orthorhombic TaNb3O8F4 (space group Pmm2) was studied in r2SCAN (remark: doubtful), where its hole effective mass (harmonic mean over directions) equals 1.417 m0.
Within HSE06+D3, 1T-platinum disulfide (space group P-3m1) (remark: doubtful) is found to have a hole effective mass (harmonic mean over directions) of 1.197 m0.
Within SCAN+rVV10, monoclinic Ti3Pt2NiSi3 (space group Cc) (remark: doubtful) is found to have a hole effective mass (harmonic mean over directions) of 0.895 m0.
Within PBEsol, orthorhombic Pb2ZnS2Se (space group Cmc21) is found to have a hole effective mass (harmonic mean over directions) of 0.923 m0.
Within r2SCAN, orthorhombic Mg2CdHg2Te5 (space group C2221) is found to have a hole effective mass (harmonic mean over directions) of 0.229 m0 and a relative energy vs. C222 ordering of -0.003 meV per atom.
Within r2SCAN, orthorhombic Rb2TaNbO6 (space group Imm2) (remark: doubtful) is found to have a hole effective mass (harmonic mean over directions) of 1.657 m0.
Within WC, trigonal In2TiF6 (space group P-3m1) is found to have a hole effective mass (harmonic mean over directions) of 1.398 m0.
orthorhombic InB3N4 (space group Amm2) (under biaxial strain of +1.5% in the (010) plane) was studied in r2SCAN, where its hole effective mass (harmonic mean over directions) equals 0.629 m0, its strain energy equals 6.783 meV per atom and its average of the two in-plane principal stresses (tension taken as positive) equals 7.548 GPa.